DFT results

Al(CH3) adsorbed on (110)-oriented, Al/Rh-terminated RhAl after prior adsorption of 5.9 P atoms per nm² (surface cell area 1.01 nm²) was studied in rev-vdW-DF2 (remark: the surface itself rearranges), where its nearest surface P distance from adsorbate Al equals 2.43 Å, its nearest surface Rh distance from adsorbate Al equals 2.68 Å, its shortest bond from adsorbate Al to surface Al equals 2.87 Å, its Al–C bond length in the adsorbate equals 1.97 Å and its C–H bond length in the adsorbate equals 1.10 Å.